| compound | symmetry | method | remark | energy of mixing from MgCd2Zn3O6 and MgCu2Zn3O6 in the P31m structure [meV/atom] |
|---|---|---|---|---|
| MgCdCuZn₃O₆ | P3, No. 143 | AM05 | doubtful: it includes the strain energy of another functional's geometry | 16.89 |